InGaZnO4 in a low-density amorphous state at 5.53 g/cm³, O atom (bonded to 1 In, 2 Ga and 1 Zn; 3.84 Å from the defect) at interstitial H (charge +1; as a hydroxyl; nearest metals In at 2.7 Å, In at 2.7 Å, Ga at 2.9 Å, In at 3.6 Å and Ga at 4.0 Å) | LAK on r2SCAN geometries (remark: such values missed their lab check; a learned potential made the glass) | ¹⁷O quadrupole coupling constant (C_Q): -2.75 MHz